compound & space group & system & method & lowest optical phonon at the zone centre (negative if imaginary) [cm⁻¹] \\
\hline
Bi3GaAl2Rb3H3 & R3, No. 146 & uniaxially strained by +3% along [1-100] & SevenNet-0+D3(BJ) (machine-learned potential) & 39.50 \\